Simulation summary

With r²SCAN+rVV10, we obtain for HfRe₂S₃Se₂Te (Cm, no. 8) (remark: doubtful: the cell and its end members may not have kept one structure) an energy of mixing from Hf3S3Se2Te and Re3S3Se2Te in the Cm structure of -99.89 meV/atom.
With LDA, we obtain for Hf₂ReS₃Se₂Te (Cm, no. 8) (remark: doubtful: it includes the strain energy of another functional's geometry) an energy of mixing from Hf3S3Se2Te and Re3S3Se2Te in the Cm structure of -84.86 meV/atom.